Simulation summary

orthorhombic B1 Ba1 F3 O1 (space group Ama2, no. 40)
functional: r²SCAN
density ρ: 4.73 g/cm³
decomposition energy (negative if stable): 35 meV per atom
cohesive energy per atom: 5.82 eV atom⁻¹